Computed values

- titanite-type AlCaSiO₄F: r2SCAN TD-DFT optical penetration depth δ_p at λ = 30.4 nm 17.8 nm, TD-DFT optical penetration depth δ_p at λ = 58.4 nm 6.8 nm, TDDFT reflectance at 30.4 nm 2.05 %, TDDFT reflectance at 58.4 nm 12.8 %, ratio of the absorption depth at 30.4 nm to that at 58.4 nm 2.6
- Al₂Mg₃Si₃O₁₂ garnet: HSE06 calculated band gap E_g 7.06 eV [expt.: band gap = 8.7 eV (pyrope, 300 K, normal-incidence specular reflectance)]